DFT results

Mo diffusion along the Rh(111)/O-terminated α-quartz SiO<sub>2</sub>(0001) coincidence interface, 13:4 lattice match, 13.9° rotation, strains of -1.5% and -1.5% in SiO<sub>2</sub> / RPBE (remark: the same calculation in r2SCAN missed its lab check; an idealized interface; metastable, as the host can rebuild around the defect; not relaxed in its magnetic state) / energy of interstitial or interstitialcy Mo above the most favourable Mo configuration there: 1.34 eV